Simulation summary

At the DFT-r2SCAN level, a palladium atom occupying a zinc lattice site in ilmenite-type zinc metagermanate (1-in-8 replacement) shows a unit-cell parameter a of 4.978 Å, a unit cell dimension c of 13.98 Å, an average of the 3 shortest interatomic distances from the doping site of 2.142 Å and a per-atom volume change ΔV/V_0 of 1.445 %.
According to BEEF-vdW, the HfZr3CN3 (110) surface (P4mm) (11.4 Å thick film) (remark: doubtful) has a DOS near E_F (about ±0.2 eV) of 0.369 states/eV per atom.
According to DFT-HSE06, the (010) surface of Cd3HgS3Se (Cm) (4.2 Å film) has an ionization potential (IP) of 6.52 eV.
According to PBE0, a neutral gallium vacancy (site 1 of 8) in Ga8Se3S5 (P1) (32-atom simulation cell) has a largest on-site spin moment of 0.115 Bohr magnetons.
At the vdW-DF3-opt1 level, Pd3Ge4 (R-3m) (remark: doubtful: it includes the strain energy of another functional's geometry) shows an E_form of -0.29 eV/atom.
At the DFT-PBEsol level, Ga substituting for Ge in YTaGe (P4/nmm) (1 in 8) shows a DOS near E_F (about ±0.4 eV) of 0.768 states/eV per atom.
At the DFT-HSE06 level, the (110) surface of Ga2GeTe (I-42d) (12.6 Å film) shows a calculated minimum direct energy gap of 1.305 eV.
At the TASK level, the Pb4AsI5 (010) surface (C2/m) (8.9 Å thick film) shows an ionization potential (IP) of 5.34 eV.
At the DFT (LDA) level, Ti7VMo4Co4 (Fd-3m) (widely separated impurity pair) shows a DOS near E_F (about ±0.4 eV) of 0.872 states/eV per atom.
According to vdW-DF-C09, Ti2ZrMoSe8 (C2/m) has a DOS near E_F (about ±0.4 eV) of 0.516 states/eV per atom, a near-E_F spin polarization of 10.56 % and a largest on-site spin moment of 0.866 Bohr magnetons.
At the DFT-r2SCAN level, Pt substituting for Fe in D019 Fe3Ga (P63/mmc) (16.7% Pt) shows a DOS near E_F (about ±0.4 eV) of 0.559 states/eV per atom, a near-E_F spin polarization of -40.25 %, a net spin magnetization integrated over the cell of 13.21 Bohr magnetons and a largest on-site spin moment of 2.818 Bohr magnetons.
At the SevenNet-0 (machine-learned potential) level, Zr3Te (P4/mmm) shows a VRH shear modulus G of 38.71 GPa, a Hill-averaged Young's modulus of 103.8 GPa, a C11 of 169.4 GPa, a C12 of 79.09 GPa, a C13 of 86.90 GPa and a C33 of 136.6 GPa.
At the r2SCAN+SOC level, the scheelite-type neodymium(III) arsenate (001) surface (5.7 Å thick film) shows an ionization potential (IP) of 6.72 eV.
According to DFT-PBEsol, a germanium atom occupying an aluminum lattice site in Ba2CaAl2As4 (P-1) (1-in-8 replacement) has a calculated largest gap near E_F of 0.241 eV and a calculated energy of the lowest unoccupied state relative to the highest occupied state of 0.000 eV.
At the SCAN0 level, Li2TlAsSe2S2 (Fmm2) shows a calculated electronic band gap of 3.03 eV.
According to DFT-r2SCAN, the (100) surface of Ca2B2SiO7 (P-421m) (10.6 Å film) has an E_surf of 0.96 J/m².
At the DFT-PBEsol level, a phosphorus atom occupying an oxygen lattice site (site 2 of 4) in CaTiGe2O7 (C2) (1-in-21 replacement) shows a substitutional energy of 5.72 eV.
According to DFT-PBEsol, the Sr2N2Cl (010) surface (C2/c) (4.1 Å thick film) has an E_surf of 0.72 J/m².
At the SG4 level, the ZnMoN2 (11-20) surface (P63/mmc) (4.3 Å thick film) shows an electron affinity χ of 4.04 eV.
According to DFT-PBEsol, the Mo2Ru4CuAl (11-20) surface (R-3m) (4.3 Å thick film) has a vacuum work function of 4.93 eV.
According to HISS, the V3W2Mo3 (100) surface (Immm) (6.1 Å thick film) has a calculated electronic band gap of 0.00 eV.
According to DFT-HSE06, a neutral Ni-on-Si antisite in CeNi9Si2 (I41/amd) (24-atom cell) has a DOS near E_F (about ±0.4 eV) of 0.574 states/eV per atom.
According to DFT-r2SCAN, the (100) surface of LaZnAl (Imm2) (4.6 Å film) has a vacuum work function of 3.48 eV.
At the DFT-HSE06 level, a neutral Hf interstitial in Hf2CSn (R-3m) (28-atom cell) shows a DOS near E_F (about ±0.4 eV) of 0.357 states/eV per atom.
At the r2SCAN+rVV10 level, a sheet of SnPtSe4 (C2/m) (2 layers) shows an ionization potential (IP) of 5.70 eV.
According to DFT-PBEsol, a (110)-cut slab of CrRh4 (~13 Å thick ({210} of the parent cubic lattice), outermost Rh replaced by Cu) has a vacuum work function of 4.75 eV.
At the PET-OMat-S (machine-learned potential) level, a neutral Tl vacancy (10-fold site) in Sr5Tl3 (Fmmm) (32-atom cell, Sr-rich) shows a formation energy E_f of 0.41 eV.
At the DFT-r2SCAN level, the Ca2CdAs2 (010) surface (Cmc21) (16.2 Å thick film) shows an electron affinity χ of 2.43 eV.
At the DFT-PBEsol level, Eu2Zn4Si3Ge (Amm2) shows a mixing energy relative to EuZn2Si2 and EuZn2Ge2 in the I4/mmm structure of 2.357 meV/atom, a Poisson's ratio (Hill) of 0.299, a longitudinal acoustic velocity (polycrystalline average) of 4.338 km/s, a speed of sound (shear waves, polycrystal) of 2.324 km/s and a Debye characteristic temperature from elastic data of 295.9 K.
According to DFT-r2SCAN, a neutral Ag vacancy in Cs2LuAgCl6 (Fm-3m) (40-atom cell, from the pure elements) (remark: doubtful) has a formation energy E_f of 1.59 eV.
According to DFT (LDA), the Ti5Ir6Zn (001) surface (Immm) (12.3 Å thick film) has a DOS near E_F (about ±0.2 eV) of 0.825 states/eV per atom.
At the DFT-PBEsol level, a (11-20)-cut slab of GdPtP (~10 Å thick, outermost Gd replaced by La) shows a calculated electronic band gap of 0.00 eV.